Calculated properties

Compound; Space group; Case; Method; Result
WTiN2; P-3m1; (10-10) surface, 4.9 Å film; PBE; "mean nearest-neighbor separation 2.051 Å; film thickness measured between the outermost atomic centers 3.682 Å; separation of the closest pair of atoms 1.978 Å"
PtPd2Hg; C2/m, no. 12; (010) surface plane, thickness t = 7.3 Å; PBE; electron work function 4.7 eV